With LC-ωPBE-D3(BJ)/SMD//B3LYP-D4, we obtain for the hydrolysis of the Si–Br bond of SiH3-Br in water (associative mechanism, in pure water, 3 extra water molecules treated explicitly) (remark: this method missed its lab check; the change with temperature is unreliable; rough, as its top isn't a saddle) a lg(k/s⁻¹) per bond from Eyring theory in pure H2O at 80 °C of 9.0 and a lg(k/s⁻¹) per bond from Eyring theory in pure H2O at 160 °C of 8.8.
Calculations on an O atom (neighbours Ga at 1.86 Å (which has 5 O), Ga at 1.87 Å (4 O), Ga at 1.90 Å (5 O); 3.82 Å from the defect) at an O vacancy (charge 0; the missing O was bonded to 3 Ga; nearest metals Ga at 1.5 Å, Ga at 1.8 Å, Ga at 2.1 Å, Ga at 3.2 Å and Ga at 3.5 Å) in amorphous In-Ga oxide (In:Ga = 1:5) with r2SCAN (remark: not checked against measurements; a learned potential made the glass; with the core hole its sign may differ) yield an initial-state oxygen 1s core-electron binding energy minus its mean value in the film without defects of 0.48 eV and an initial-state contribution to the O 1s binding energy shift, referenced to the same atom with no defect present of 0.60 eV.
With harmonic transition-state theory on RPBE//rev-vdW-DF2, we obtain for the reaction SiClF(a) → SiF(a) + Cl(a) on PtSi(011), Si termination, b < a < c axis convention a base-10 logarithm of the forward reaction rate constant in s⁻¹ at 200 °C of 7.3, a base-10 logarithm of the forward reaction rate constant in s⁻¹ at 300 °C of 8.2, a base-10 logarithm of the forward reaction rate constant in s⁻¹ at 400 °C of 8.8 and a log10 of the backward rate constant in site⁻¹ s⁻¹ at 300 °C and unit coverages of 4.8.
Calculations on [Ru(C2H3O2)(H2O)5]⁺ in aqueous solution (octahedral, singlet, ligand bound by 1 carboxyl O; ligand, in any protonation state: acetate) with ωB97M-V/SMD//B3LYP-D4 with no outer waters yield a highest occupied molecular orbital (HOMO) energy of -8.064 eV, a LUMO energy (may be a diffuse state) of 0.482 eV, a gas-to-solution transfer energy (continuum solvent model) of -321.0 kJ mol⁻¹ and a molecular dipole moment referenced to the center of mass of 9.77 D.
With r2SCAN-D4//ωB97X-D3(BJ), we obtain for gaseous Mo(CO)4(SMe2) (name: tetracarbonyl(dimethyl sulfide)molybdenum) (remark: not checked against measurements) an ionisation energy (vertical) of 7.66 eV, a first adiabatic ionization energy of 7.43 eV, an EA_v of 1.18 eV, an electron affinity (adiabatic) of 1.43 eV and a VDE (anion) of 1.61 eV.
Calculations on a Cu_Al center in sapphire (aluminum oxide) (charge +1, spin 1/2, about C1 symmetry, nucleus: O with 3 Al at 1.88 to 1.98 Å and 1 Cu at 1.99 Å, 1.99 Å from the atom with the most spin) with HSE06 yield an oxygen-17 hyperfine interaction tensor eigenvalue closest to zero of -10.5 MHz, an intermediate-magnitude principal value of the ¹⁷O hyperfine tensor of -10.9 MHz, a ¹⁷O HFC principal value A_ii (greatest in magnitude) of -104 MHz and a core-polarisation term of the isotropic ¹⁷O HFCC of 25.5 MHz.
With RPBE//rev-vdW-DF2, we obtain for the reaction cyclo[C(CF3)CHC(CF3)OSiHO]* → SiHOC(CF3)(CHC(CF3)(O))* on Cu(111) (remark: not checked against measurements) an energy of reaction with all species adsorbed separately of 1.25 eV.
Calculations on a Ga atom (bonded to 4 O at 1.82 to 1.86 Å) in amorphous oxide of In and Ga in the atomic ratio 1:1 (defect-free, melt-quenched sample 3) with HSE06 on r2SCAN geometries (remark: such values missed their lab check; a learned potential made the glass) yield a nuclear quadrupole coupling constant C_Q of ⁷¹Ga of 14.2 MHz.
With r2SCAN+rVV10//rev-vdW-DF2, we obtain for the reaction MoH2Cp2* → MoH2(Cp)* + (Cp)* on Si-terminated tetragonal MoSi2(112) (remark: the same calculation in rev-vdW-DF2 missed its lab check; DFT didn't follow the whole path) an activation energy (E_a) relative to the adsorbed reactant state of 1.26 eV and a transition-state energy relative to the gas-phase reactant of -0.20 eV.
Calculations on a Zn atom (bonded to 5 O; 2.53 Å from the defect) at interstitial H (charge -1; as H on metal; nearest metals Ga at 1.6 Å, Zn at 1.8 Å, Zn at 2.5 Å, Ga at 2.6 Å and Zn at 2.7 Å) in InGaZnO4 (amorphous, quench rate = 3 K/ps) with r2SCAN (remark: not checked against measurements; a learned potential made the glass; usually not the lowest form at this charge; without the cell's charged background, about 0.2 eV higher per unit of positive charge; with the core hole its sign may differ) yield an initial-state zinc 1s core-electron binding energy minus its mean value in the film without defects of -0.56 eV and an initial-state contribution to the Zn 1s binding energy shift, referenced to the same atom with no defect present of 0.06 eV.
With transition-state theory on optB88-vdW//r2SCAN+rVV10, we obtain for bis(ethylcyclopentadienyl)ruthenium adsorbed on a full inhibitor layer of butanal (bound by butanal → C4H7O* + ½ H2; 6.1 per nm²) on bare Co(0001) slab (supercell area 1.47 nm², p_gas = 10 Pa) (remark: not checked against measurements; with estimated vibrations) a log10 θ_mol,eq (fractional, non-reactive) at 250 °C of -8.7.
With B2GP-PLYP-D3(BJ)//ωB97X-D3(BJ), we obtain for gaseous Nb(NEt2)3 (name: tris(diethylamido)niobium) (remark: not checked against measurements) an ionisation energy (vertical) of 5.21 eV, an adiabatic ionization energy (rearranged cation) of 4.64 eV, an electron affinity (adiabatic) of 0.13 eV and a VDE (anion) of 0.68 eV.
With r2SCAN, we obtain for amorphous TiN (without spin) (remark: a learned potential made the glass) a mean net atomic charge of N from Bader analysis of -1.73 e and a mean net atomic charge of Ti from Bader analysis of 1.73 e.
With r2SCAN + Boltzmann transport with a constant mean free path, we obtain for cubic dititanium carbide (at the r2SCAN equilibrium geometry) (remark: this method missed its lab check; the bands' parts of the mean Hall coefficient nearly cancel, so unequal scattering could change even its sign) a 1/(e·abs(mean R_H)) at 295 K of 3.38 ×10²² cm⁻³ and a μ_H/λ at 295 K (mean free path λ in nm) of 0.769 cm²/(V s).
Calculations on an ordered monolayer of the thiol C18H38S (R-SH → RS* + ½ H2, R = octadecyl) on bare Rh(111) (4.6 molecules per nm², 2 per cell) with optB88-vdW on rev-vdW-DF2 geometries (remark: not checked against measurements; noisy by about 0.05 eV) yield a work function of the unfunctionalized surface of 5.46 eV.
With r2SCAN-D4//ωB97X-D3(BJ), we obtain for gaseous NF2Cl (name: chlorodifluoroamine) (remark: not checked against measurements) a first adiabatic ionization energy of 11.01 eV, an adiabatic electron affinity (AEA) with the anion as a loose complex of fragments of 2.43 eV and a negative-ion vertical detachment energy (ion made up of loosely held fragments) of 3.67 eV.
Calculations on Al(CH3)Cl2* → Al(CH3)Cl* + Cl* on Al/Ir-terminated IrAl(110) with harmonic transition-state theory on RPBE//rev-vdW-DF2 yield a base-10 logarithm of the forward reaction rate constant in s⁻¹ at 200 °C of 9.7, a base-10 logarithm of the forward reaction rate constant in s⁻¹ at 300 °C of 10.3, a base-10 logarithm of the forward reaction rate constant in s⁻¹ at 400 °C of 10.7, a log10 of the backward rate constant in site⁻¹ s⁻¹ at 300 °C and unit coverages of 10.1 and a log10 of the reactive sticking coefficient at 300 °C of -0.1.
Calculations on SiH4 adsorbed on Ni/Si-terminated NiSi(111) precovered with 1.9 acac per nm² (1.54 nm² cell, acac: acetylacetonate) with optB88-vdW//rev-vdW-DF2 (remark: the same calculation in rev-vdW-DF2 missed its lab check on clean surfaces; the clean surface's cell may differ in width) yield a ΔE_ads relative to the clean surface (positive = weaker adsorption) of -0.08 eV.
Calculations on the reaction TaCl5 → TaCl4* + Cl* at a full inhibitor layer of butanethiol (bound by BuSH → C4H9S* + ½ H2; 5.9 per nm²) on bare Mo(110) slab (supercell area 1.54 nm², p_gas = 10 Pa) with transition-state theory on optB88-vdW//r2SCAN+rVV10 (remark: not checked against measurements; from a constrained structure, not a true saddle; its electronic state is in doubt; the inhibitors move aside, over an unknown barrier; the top may be a constrained point on the way into the layer; with estimated vibrations) yield a log10 of the forward rate constant from the adsorbed state (s⁻¹) at 400 °C of -13.3.
Calculations on gold diffusion via vacancies in tantalum disilicide (#180) (at a Si lattice site with a paired Si vacancy, rich limits bounded by the pure elements or by spontaneously forming vacancies, no competing compounds included) with RPBE on r2SCAN geometries (remark: the same calculation in r2SCAN missed its lab check; diffusion in real samples may be far faster) yield a diffusion activation energy at the equilibrium vacancy concentration under Ta-rich conditions of 1.92 eV and a diffusion activation energy at the equilibrium vacancy concentration under Si-rich conditions of 2.58 eV.
With HSE06 ΔSCF on r2SCAN geometries, we obtain for an In atom (with a share of the trapped electrons; neighbours O at 2.07, 2.11 and 2.16 Å; nearest metal In at 2.69 Å; 4.13 Å from the defect) at interstitial H (charge -1; as a hydroxyl; nearest metals In at 2.4 Å, In at 2.4 Å, In at 2.5 Å, In at 2.9 Å and Ga at 3.0 Å) in amorphous In-Ga-Zn oxide (In:Ga:Zn = 4:1:1) (remark: not checked against measurements; a learned potential made the glass; metals trap two of the electrons, and in HSE06 such forms are almost never as stable as charge +1; includes a lasting rearrangement of the glass; without the cell's charged background, about 0.2 eV higher per unit of positive charge) an In 3d chemical shift in binding energy, referenced to the average of all In sites in the defect-free film of -0.06 eV.
With r2SCAN on HSE06 geometries, we obtain for a N_Al center in w-aluminum nitride (charge -3, spin 1/2, about C1 symmetry, nucleus: Al with 4 N at 1.81 to 1.90 Å, 2.89 Å from the atom with the most spin) a spin-up minus spin-down electron count in the atom's Voronoi cell of 0.016 electrons.
Calculations on a free-standing (011) film of 8 cation layers cut from polar orthorhombic (Pca21) ZrO2 (polar axis c, at +1.5% biaxial strain, with 1 × (OH⁻ added on the positive face and H⁺ added on the negative face) per 39 Å² cell) with one-shot HSE06 on r2SCAN+rVV10 orbitals and geometries (remark: not checked against measurements; sensitive to the arrangement of H; the k-mesh can miss a band edge) yield an electron affinity from the bulk CBM at the positive polar surface of 2.50 eV and an E_ea relative to the bulk conduction-band edge (negatively polarised face) of 1.11 eV.
Calculations on aluminum-site chlorine in Al₈Mo₃ (C2/m) (Al at 4i, first-shell neighbor Al at d = 2.65 Å, monoclinic angle 101°) with PBEsol + defect scattering theory (remark: not checked against measurements; only the initial slope, as a whole at.% may add far less; may not be converged with the cell's size) yield a direction-averaged residual resistivity per atomic percent in the dilute limit of 4090 μΩ cm per at.%.